crystal & symmetry & functional & result \\
\hline
Ta4GeP & P4/mcc, no. 124 & r2SCAN & ε_2 at 0.5 eV excluding the intraband (Drude) term 83; ε_2 at 0.75 eV excluding the intraband (Drude) term 51; ε_2 at 1 eV excluding the intraband (Drude) term 38; ε_2 at 1.25 eV excluding the intraband (Drude) term 31; ε_2 at 1.5 eV excluding the intraband (Drude) term 25; ε_2 at 2 eV excluding the intraband (Drude) term 22 \\
SrCaLa2 & P4mm, no. 99 & r2SCAN & volume 43.4 Å³/atom \\
Bi3FeO7 & P21, no. 4 & r2SCAN & Weiss temperature -252 K \\
TaNb3S8 & R-3m, no. 166 & r2SCAN+rVV10 & bulk modulus K 46 GPa \\